Computed values

Compound, Symmetry, Case, Method, Mean distance to the closest neighbouring atom [angstrom], Slab thickness d between the centres of the outermost atoms [angstrom], Closest atom–atom distance [angstrom]
TiCu2Al4, R3m, "(11-20) face, 5.6 Å thick", r2SCAN, 2.564, 4.237, 2.404
Zr2PdAl2, P4/mbm, "(1 0 0) face, 9.7 Å thick", r2SCAN, 2.621, 8.492, 2.452
La4N2O3, C2/m, "(0 1 0) face, 7.3 Å thick", HSE06, 2.252, 5.341, 2.149
Cu6Al, R-3m, "(0001) surface, 14.3 Å film", r2SCAN, 2.520, 12.28, 2.501
NaSnF2Br, P21/m, "(0 1 0) face, 8.1 Å thick", PBEsol, 2.297, 6.313, 2.083
Hf2IrAl3, P63/mmc, "(10-10) face, 4.5 Å thick", r2SCAN, 2.707, 3.199, 2.556
ordered Cd0.25Zn0.75S, R3m, "(11-20) face, 9.6 Å thick", HSE06, 2.328, 8.601, 2.245
Pt6Ni5Si, Cmmm, "(0 1 0) face, 5.8 Å thick", r2SCAN, 2.533, 4.215, 2.497